Computed values

orthorhombic indium gallium aluminum arsenide In2GaAl2As5 (space group Imm2), (010) facet, 4.1 Å film by DFT (r2SCAN) => ionization potential 5.47 eV
CrAl12 intermetallic, (001) film, about 8 Å thick by DFT-PBEsol => workfunction 4.07 eV
monoclinic V5Mo7 intermetallic (space group C2/m), (100) facet, 6.5 Å film by PET-OMAD-S (machine-learned potential) => specific surface energy 2.97 J m⁻²
tetragonal MoFe4 intermetallic (space group I4/mmm) by TASK (remark: doubtful) => DOS near EF (about ±0.2 eV) 0.775 states/eV per atom, spin polarization near the Fermi level -21.92 %, largest local magnetic moment (spin contribution) 2.834 Bohr magnetons
CaVAs2O8 (space group C2/m) by PBEsol+DMFT => largest persistent d-electron local moment in the paramagnet 0.992 Bohr magnetons, max. d-shell μ_inst 1.529 Bohr magnetons
cubic calcium magnesium nitride Ca3MgN (space group Pm-3m), iron substitutional on magnesium, 1 in 8 by DFT (r2SCAN) => lattice constant a 4.986 Å, average bond length at the dopant site (12 nearest neighbors) 3.475 Å
cubic HfAuCuIn intermetallic (space group F-43m), (110) facet, 9.2 Å film by optB88-vdW => workfunction 4.79 eV
orthorhombic Ce4CuPt3In2 intermetallic (space group Amm2) by HSE12s (remark: doubtful: it includes the strain energy of another functional's geometry) => Ce2Pt2In–Ce2Cu2In mixing energy (P4/mbm endmembers as reference) -20.30 meV/atom